| Formula | Symmetry | System | Functional | Result |
|---|---|---|---|---|
| NaLaTi2O6 | I-42m | -0.75% uniaxial strain along [001] | SevenNet-0 (machine-learned potential) | average volume per atom 12 Å3/atom |
| NbCoSn | F-43m | +1.5% biaxial strain in the (001) plane, other dimensions held | GW (G0W0@PBE) | calculated min. direct gap 1.507 eV |